molybdic anhydride [P4/nmm]
functional: r2SCAN+D4
net magnetization: 0.0 μ_B/atom

AlZn₂SiP₄ [I-42m]
functional: PBEsol
resistivity of a square wire of width 8 nm at room temperature: 59.9 uOhm cm

ScLiS₂ [P3m1]
functional: r²SCAN
strongest IR peak position: 243 cm⁻¹
integrated intensity of the strongest infrared band: 1344 km/mol per formula unit
volume-normalised total infrared band strength: 31.55 km/mol per Å³
fraction of the total IR intensity in the strongest line: 54 %
maximum zone-center phonon frequency without the nonanalytic correction: 413 cm⁻¹

In₆CdCa [Fm-3m]
functional: r²SCAN
crystal density: 6.84 g/cc
E_coh: 2.37 eV atom⁻¹
electronic density of states at the Fermi level N(EF): 0.46 per eV per atom

BiHfMg [P4/nmm]
functional: r²SCAN
formation enthalpy: -0.3 eV atom⁻¹

ZnSrH₄ [Cmc2₁]
functional: r²SCAN
crystal density: 3.79 g/cc
decomposition energy (negative if stable): 69 meV/atom
E_coh: 2.45 eV atom⁻¹

Pd₂TlSe₃ [P-3m1], element: Pd
functional: r2SCAN, with a core hole
mean EB(Pd 3d5/2) with the core hole included: 336.80 eV
maximum Pd 3d5/2 BE difference between sites: 0.48 eV

SnMn₂As₂ [P-3m1]
functional: r2SCAN+rVV10
theoretical smallest direct gap: 0.78 eV

InGa2Se3 [Cm], gap: HSE06, wavelength: 589, thickness: 500
functional: r²SCAN
theoretical Kane energy EP of the lowest direct interband transition: 2.39 eV

Ni₂SrAs₂ [I4/mmm]
functional: r²SCAN
bandwidth of hyperbolic dispersion: 0.00 eV
C* value in CIELAB colour space: 18
CIELAB L*: 71
CIELAB a*: 7
color coordinate b*: 16
plasma energy (minimum over polarisation directions): 3.23 eV

zinc-blende beryllium polonide [F-43m]
functional: r²SCAN
net magnetization: 0.0 μ_B/atom

ZrCuKS₃ [Cmcm]
functional: r2SCAN+rVV10
low-frequency dielectric constant: 32

PtMg₂Li₂ [R-3m]
functional: r2SCAN+rVV10
crystal density: 5.13 g/cc
decomposition energy (negative if stable): 45 meV/atom
E_coh: 3.05 eV atom⁻¹
electronic density of states at the Fermi level N(EF): 0.35 per eV per atom

Rb2Na3Nb5O15 [R3c]
functional: HSE06
theoretical smallest direct gap: 3.86 eV

Zr2HS3Br3 [Cm]
functional: HSE06
theoretical E_gap: 3.1 eV

ThPSe [P4/nmm]
functional: r2SCAN+rVV10
cell volume per atom: 23 Å³ per atom